Computed values

formula; symmetry; case; method; remark; result
monoclinic hafnia; P2_1/c, #14; Ti interstitial defect (Ti_i), net spin 0 μB at charge 0 and 1 μB at charge -1; DD-r2SCAN; "the spin is unsure; a lower electronic state was found; such values missed their lab check"; "Franck–Condon relaxation energy in charge state 0 after a vertical transition from charge state -1 0.88 eV; Huang–Rhys factor S for relaxation in charge state 0 from the geometry of charge state -1 40; effective vibrational quantum ħΩ at charge 0 along the generalized coordinate Q between charge states 0 and -1 16 meV; effective vibrational quantum ħΩ at charge -1 along the generalized coordinate Q between charge states 0 and -1 23 meV"
silicon; -; Zr interstitial defect (Zr_i), net spin 2 μB at charge +2 and 3 μB at charge +1; r2SCAN meta-GGA; "the spin is unsure; such values missed their lab check"; "Franck–Condon relaxation energy in charge state +2 after a vertical transition from charge state +1 0.07 eV; Huang–Rhys factor S for relaxation in charge state +2 from the geometry of charge state +1 2.6; effective vibrational quantum ħΩ at charge +2 along the generalized coordinate Q between charge states +2 and +1 26 meV; Franck–Condon relaxation energy in charge state +1 after a vertical transition from charge state +2 0.07 eV; Huang–Rhys factor S for relaxation in charge state +1 from the geometry of charge state +2 2.4; effective vibrational quantum ħΩ at charge +1 along the generalized coordinate Q between charge states +2 and +1 27 meV"
4H-silicon carbide; -; vacancy-vacancy pair (V_Si–V_Si), on the quasi-cubic site of Si and the quasi-cubic site of Si, net spin 3 μB at charge -1 and 4 μB at charge -2; HSE06 hybrid DFT; "the same atoms are lower as another defect; the spin is unsure; the pair isn't bound at some charges; such values missed their lab check"; Franck–Condon relaxation energy in charge state -1 after a vertical transition from charge state -2 0.13 eV
beta-silicon nitride; -; Si self-interstitial (Si_i), net spin 1 μB at charge +1 and 0 μB at charge 0; HISS; "the spin is unsure; such values missed their lab check"; "Franck–Condon relaxation energy in charge state +1 after a vertical transition from charge state 0 1.23 eV; Huang–Rhys factor S for relaxation in charge state +1 from the geometry of charge state 0 31; effective vibrational quantum ħΩ at charge +1 along the generalized coordinate Q between charge states +1 and 0 35 meV; Franck–Condon relaxation energy in charge state 0 after a vertical transition from charge state +1 0.79 eV; Huang–Rhys factor S for relaxation in charge state 0 from the geometry of charge state +1 16; effective vibrational quantum ħΩ at charge 0 along the generalized coordinate Q between charge states +1 and 0 41 meV"
quartz (silicon dioxide); P3_221, #154; Au at the Si position (Au_Si), net spin 1 μB at charge 0 and 0 μB at charge -1; r2SCAN meta-GGA; such values missed their lab check; "Franck–Condon relaxation energy in charge state 0 after a vertical transition from charge state -1 0.77 eV; Huang–Rhys factor S for relaxation in charge state 0 from the geometry of charge state -1 19; effective vibrational quantum ħΩ at charge 0 along the generalized coordinate Q between charge states 0 and -1 27 meV; Franck–Condon relaxation energy in charge state -1 after a vertical transition from charge state 0 0.91 eV; Huang–Rhys factor S for relaxation in charge state -1 from the geometry of charge state 0 22; effective vibrational quantum ħΩ at charge -1 along the generalized coordinate Q between charge states 0 and -1 30 meV"
zincblende SiGe; F-43m, #216; Se at the Si position (Se_Si), an ordered alloy, net spin 0 μB at charge +2 and 1 μB at charge +1; r2SCAN meta-GGA; such values missed their lab check; "Franck–Condon relaxation energy in charge state +2 after a vertical transition from charge state +1 0.03 eV; Huang–Rhys factor S for relaxation in charge state +2 from the geometry of charge state +1 1.1; effective vibrational quantum ħΩ at charge +2 along the generalized coordinate Q between charge states +2 and +1 26 meV; Franck–Condon relaxation energy in charge state +1 after a vertical transition from charge state +2 0.03 eV; Huang–Rhys factor S for relaxation in charge state +1 from the geometry of charge state +2 1.1; effective vibrational quantum ħΩ at charge +1 along the generalized coordinate Q between charge states +2 and +1 27 meV"
wurtzite GaN; P63mc; As on Ga's site, net spin 0 μB at charge +2 and 1 μB at charge +1; DD-r2SCAN; "one charge is never the lowest (negative U); from an extrapolated curve; such values missed their lab check"; "Franck–Condon relaxation energy in charge state +1 after a vertical transition from charge state +2 1.08 eV; Huang–Rhys factor S for relaxation in charge state +1 from the geometry of charge state +2 25"
germanium; -; C-vacancy pair (C_Ge–V_Ge), net spin 2 μB at charge -2 and 1 μB at charge -3; HSE06 hybrid DFT; "the spin is unsure; less sure for a partly filled level; depends on the cell's size; such values missed their lab check"; "Franck–Condon relaxation energy in charge state -2 after a vertical transition from charge state -3 0.06 eV; Huang–Rhys factor S for relaxation in charge state -2 from the geometry of charge state -3 4.6; effective vibrational quantum ħΩ at charge -2 along the generalized coordinate Q between charge states -2 and -3 12 meV; Franck–Condon relaxation energy in charge state -3 after a vertical transition from charge state -2 0.06 eV; Huang–Rhys factor S for relaxation in charge state -3 from the geometry of charge state -2 4.8; effective vibrational quantum ħΩ at charge -3 along the generalized coordinate Q between charge states -2 and -3 13 meV"